DFT results

Task: estimate the r2SCAN ΔSCF on r2SCAN+rVV10 geometries result for a C atom (bonded to 3 H and N; one of 3 alike) of intact adsorbed NMe3 on clean Cu(111) surface (coverage 1.14 × 10¹⁴ cm⁻²) (remark: its lab check passed, but had no case like this).
Answer: E_B(C 1s) (E_F = 0, calibrated to one experimental line) 285.70 eV

Task: estimate the LAK on r2SCAN geometries result for an O atom (bonded to 3 Ga; 2.50 Å from the defect) at an O vacancy holding one H (charge -1; as H on metal; the missing O was bonded to 1 Ga and 2 Zn; nearest metals Ga at 1.7 Å, Zn at 1.9 Å, Zn at 2.1 Å, Ga at 3.2 Å and Ga at 3.6 Å) in InGaZnO₄ in the amorphous state (remark: such values missed their lab check; a learned potential made the glass; it may ionize in a larger cell; metals trap two of the electrons, and in HSE06 such forms are almost never as stable as charge +1).
Answer: ¹⁷O QCC (C_Q) 4.03 MHz

Q: What does ωB97M-V/SMD//B3LYP-D4 give for Si–O bond cleavage in SiF₃-OSi(OH)₃ (a cluster model of SiO₂) by F⁻ in aqueous solution (with 3 extra explicit water molecules and 1 M etchant, via an associative route) (remark: this method missed its lab check)?
A: The electronic energy of the fourth transition structure (breaking of the Si–O bond) measured from the reactants at infinite separation is -99.3 kJ mol⁻¹ and the E_el(product complex) − E_el(separated reactants) is -114.9 kJ mol⁻¹.

Task: estimate the r2SCAN result for antipolar Pbca ZrO₂ co-doped with 3.12% Gd and 3.12% Ga on the cation sublattice and charge-compensated by 1.56% vacancies on the O sublattice (zero stress, one Zr₃₀GdGaO₆₃ special quasirandom structure (SQS)) (remark: not checked against measurements; 4f levels left out).
Answer: calculated VBM–CBM gap (counting any defect levels) 4.25 eV